Calculated properties

Compound  Case  Theory  Result
Sc in place of Al at the 180° domain wall on (11-20) in wurtzite AlN  the armchair inversion boundary, charge 0, one defect per 107 Å² of wall  r2SCAN+rVV10  min. Sc bond length (most stable DW site) 2.01 Å; Bader partial charge of the scandium atom at its most favorable site at the domain wall 1.88 e; shortest Sc bond length in the preferred domain 2.04 Å; Bader charge of Sc in its preferred domain 1.88 e
Sc in place of Al paired with O in place of N at the 180° domain wall on (21-30) in wurtzite AlN  an IDB* with a kink every 2½ cells, whose step moves those kinks, charge +1, defect at (0.333, 0.667, 0) and (-0.333, 0.333, 0) of the non-polar parent's cell, one defect per 123 Å² of wall  r2SCAN+rVV10  min. Sc bond length (most stable DW site) 1.99 Å; Bader partial charge of the scandium atom at its most favorable site at the domain wall 1.91 e; min. O bond length (most stable DW site) 1.86 Å; Bader partial charge of the oxygen atom at its most favorable site at the domain wall -1.72 e; shortest Sc bond length in the preferred domain 2.01 Å; Bader charge of Sc in its preferred domain 1.90 e